Computed values

| formula | symmetry | case | functional | remark | result |
|---|---|---|---|---|---|
| Al3N2P | Cmc2_1 | using the Ga3N2P cell parameters | SCAN+rVV10 | doubtful | CBM effective mass 0.40 m₀ |
| Y3MnO | P4/mbm | - | v2-sregTM | - | D(E) averaged from about 0.2 eV below to about 0.2 eV above EF 0.891 states/eV per atom; spin polarisation near the Fermi level -13.85 %; maximum site-projected spin moment 3.764 Bohr magnetons |